DFT results

Y$_2$NiZn (P2$_1$/m), uniaxial strain ∥ [001]: +1.6% by r2SCAN → electronic DOS in a window of about ±0.2 eV centered on the Fermi energy 0.859 states/eV per atom, strain energy 0.412 meV per atom, uniaxial stress (tension positive) 0.378 GPa
AgBiS2 (R-3m) by RPA@r2SCAN → formation energy from the elements -0.37 eV atom⁻¹ [expt.: AgBiS2 (phase not stated): formation enthalpy = -118.6 kJ/mol, or -0.3073 eV/atom (298 K, EMF)]